{"formula": "zircon-type ZrSiO₄", "case": "B on the O site", "xc": "DD-RSH-CAM", "nearest-neighbour B–O distance, charge state +1 [angstrom]": 1.57, "B off-site displacement, q = +1 [angstrom]": 1.30, "nearest-neighbour B–Si distance, charge state -1 [angstrom]": 1.86, "B off-site displacement, q = -1 [angstrom]": 0.15, "nearest-neighbour B–Si distance, charge state -2 [angstrom]": 1.83, "B off-site displacement, q = -2 [angstrom]": 0.11}
{"formula": "A-type lanthanum sesquioxide", "case": "B on the La site", "xc": "HSE06", "remark": "this charge state isn't settled", "nearest-neighbour B–O distance, charge state 0 [angstrom]": 1.39, "B off-site displacement, q = 0 [angstrom]": 1.36, "nearest-neighbour B–O distance, charge state -1 [angstrom]": 1.38, "B off-site displacement, q = -1 [angstrom]": 1.32, "nearest-neighbour B–O distance, charge state -4 [angstrom]": 1.33, "B off-site displacement, q = -4 [angstrom]": 1.71}
{"formula": "monoclinic ZrO2", "sg": "P21/c", "case": "B on Zr's site", "xc": "DD-RSH-CAM", "remark": "this charge state isn't settled", "nearest-neighbour B–O distance, charge state +2 [angstrom]": 1.35, "B off-site displacement, q = +2 [angstrom]": 1.42}